Computed values

We ran DFT-r2SCAN on Rb2AlF5 (space group Pnma) and found that its ΔH_f is -3.51 eV per atom. We ran r²SCAN+rVV10 on NbLaBa₂O₆ (space group C2/m, #12) and found that its shear modulus is 43 GPa and its Young's modulus E is 117 GPa. We ran DFT-r2SCAN on ReW₃ (space group Pm3̄n, #223) and found that its shear modulus is 153 GPa and its Young's modulus E is 398 GPa. When the (012̄) surface plane of VS₂Cl₂ (space group P1̄, #2) is calculated with r²SCAN+D4, the γ_surf is 0.19 J/m2. We ran r²SCAN, against HSE06's band edges on Ag on Al's site in ZnAlPS (space group R3m) and found that its depth ΔE of the deepest defect level from the closer of E_c and E_v is 1.11 eV. When the (001) surface plane of AlCe₂Ge₆ (space group C2/m, #12) is calculated with RPBE, the RPBE-calculated adsorption energy E_ads for NH₃ is -0.07 eV. We ran r²SCAN+rVV10 on huanzalaite (WMgO₄) and found that its mass per unit volume is 6.96 g/cm³, its E_compound − E_competing phases is -110 meV/atom and its energy of cohesion is 6.30 eV per atom. Experiment gives it a density of 6.89 g/cm³. When the (10-14) surface of ZnSnBiSb (space group R3m) is calculated with RPBE, the γ_surf is 0.27 J/m2. We ran DFT-r2SCAN on the (122̄) surface plane of CoFe₉Mn₃ (space group P1, #1) and found that its γ_surf is 2.20 J/m2. We ran HSEsol on cubic GeTe (space group Fm-3m) and found that its magnetic moment is 0.00 μB per atom. We ran DFT-r2SCAN on the (211̄) surface plane of PtTa₁₁Si₂₄ (space group C2, #5) and found that its γ_surf is 1.89 J/m2. We ran the study of a defect in DD-RSH-CAM (with r²SCAN's lattice and size correction) on calcium on the lutetium site (Ca(Lu)) in M'-TaLuO₄ and found that its depth of the defect donor level below the conduction band edge (DD-RSH-CAM functional) is 5.43 eV, its E_A − E_VBM of the defect (DD-RSH-CAM) is 1.68 eV and its DD-RSH-CAM energy separation between the deepest defect level and the nearer of the VBM and CBM is 1.68 eV.